DFT results

Q: What does HSE06 give for interstitial C near the interface of SiO2 with the ±c faces of 4H-SiC (4.2 Å into the 4H-SiC from interface 1, the Si face, (0001), of 4H-SiC against SiO2, bonded to 1 C + 2 Si at charge +2, bonded to 1 C + 3 Si at charge -2, Fermi level at the VBM of 4H-SiC, against graphite) (remark: one site in one model; its depth differs with its charge; not checked against measurements)?
A: The formation energy (charge -1) is 8.61 eV and the formation energy (charge -2) is 11.79 eV.

Task: estimate the HISS result for (O2)_i in a-InZnO (In:Zn = 1:1) (at a site beside a void where it rests at charge 0 as a triplet O2 molecule, with O bonded to Zn at 2.39 Å, and O bonded to Zn at 2.46 Å, Fermi level at the conduction band minimum, against O2 gas) (remark: a learned potential made the glass; not checked against measurements, and a related check on crystals missed; without dispersion; one site in one model).
Answer: formation energy (charge 0) 1.43 eV and formation energy (charge -1) 0.30 eV

Task: estimate the rev-vdW-DF2 result for Al(CH3CH(CH2)CH3)Cl adsorbed on Al-terminated Al3Ta(110) (remark: this method missed its lab check).
Answer: formation energy (against Al(s), CH4(g), HCl(g) and H2(g)) 0.31 eV

Task: estimate the rev-vdW-DF2 result for Ir(CH2CHCH2)(CO) adsorbed on Al/Ir-terminated IrAl(110) (remark: this method missed its lab check).
Answer: formation energy (against Ir(s), CH4(g), H2O(g) and H2(g)) 3.62 eV

Task: estimate the HISS result for (N2)_i in a-GaZnO (Ga:Zn = 2:1) (at a site beside a void where it rests at charge 0 as an N2 molecule, with N bonded to Zn at 2.32 Å, and N bonded to Zn at 2.35 Å, Zn at 2.45 Å, Fermi level at the conduction band minimum, against N2 gas) (remark: a learned potential made the glass; not checked against measurements; without dispersion; one site in one model; includes a lasting rearrangement of the glass).
Answer: formation energy (charge 0) 1.31 eV

Q: What does HSE06 (relaxed in HSE06) give for F interstitial in an amorphous In-Ga mixed oxide (In:Ga = 1:5 by moles of metal) (average over sites, Fermi energy at the conduction band bottom, with respect to ½F2) (remark: a learned potential made the glass; not checked against measurements)?
A: The formation energy (charge -1) is -3.33 eV.

Task: estimate the HSE06 result for a Ga vacancy near the interface of Al2O3 on GaN(0001) (1.6 Å into the GaN from interface 2, the N face, (000-1), of GaN against Al2O3, at a site bonded to 4 N, Fermi level at the VBM of GaN, against α-Ga) (remark: one site in one model; not converged with the cell's size; a hybrid's energy for a metal is a doubtful reference; not checked against measurements).
Answer: formation energy (charge -3) 13.45 eV

Task: estimate the r2SCAN+rVV10//rev-vdW-DF2 result for CH3C(CH)O adsorbed on the Ni (111) facet (remark: the same calculation in rev-vdW-DF2 missed its lab check).
Answer: formation energy (against CH4(g), H2O(g) and H2(g)) 2.85 eV

Q: What does HSE06 (relaxed in HSE06) give for fluorine incorporated in place of oxygen in an amorphous oxide of In, Ga and Zn in the atomic ratio 2:3:1 (O site originally coordinated by two Ga (1.84, 1.85 Å) and one In (2.16 Å), Fermi level at the CBM, referenced to ½F2 and ½O2) (remark: a learned potential made the glass; not checked against measurements; one site in one model; the ion has left its site, so it's more like an interstitial near a neutral vacancy)?
A: The formation energy (charge -1) is 1.02 eV.

Task: estimate the r2SCAN+rVV10//rev-vdW-DF2 result for NH on Si-terminated NbSi2(10-12) (remark: the same calculation in rev-vdW-DF2 missed its lab check; the surface itself rearranges).
Answer: formation energy (against NH3(g) and H2(g)) -1.01 eV

Task: estimate the HSE06 (relaxed in HSE06) result for a water molecule taken up intact or as two OH groups by an amorphous oxide of indium, gallium and zinc in the atomic ratio 1:3:6 (at a site beside a void where it rests at charge 0 as two hydroxyls, with O bonded to Ga at 1.94 Å, Zn at 1.97 Å, Zn at 2.25 Å, and O bonded to Zn at 1.95 Å, Zn at 1.97 Å, Fermi level at the conduction band minimum, against water vapour) (remark: a learned potential made the glass; not checked against measurements, and a related check on crystals missed; without dispersion; one site in one model).
Answer: formation energy (charge 0) -0.60 eV

Task: estimate the r2SCAN result for F_i in amorphous InGaZnO4 with a low mass density of 5.53 g/cm³ (fluoride site in the -1 state, F–cation distances 2.13 Å (Zn), 2.16 Å (In), 2.38 Å (In), EF at the CB edge, vs. ½F2) (remark: a learned potential made the glass; not checked against measurements; one site in one model).
Answer: formation energy (charge -1) -3.28 eV